formula & symmetry & functional & minimum first-shell distance around Cd [Å] & maximum first-shell bond length around cadmium [Å] \\
\hline
monoclinic Cd$_{2}$Sn$_{3}$O$_{8}$ & C2/m & r2SCAN & 2.198 & 2.378 \\